DFT results

According to r2SCAN meta-GGA, substitutional Cu on the Ni site at the Σ3 (112)[1-10] symmetric tilt grain boundary of CsCl-type NiAl (Ni substitutional site, 1.3 Å off the boundary plane, 1 solute/0.80 nm²) (remark: not checked against measurements) has a ΔE<sub>seg</sub> from a substitutional site in bulk NiAl (negative = attractive) of -0.15 eV.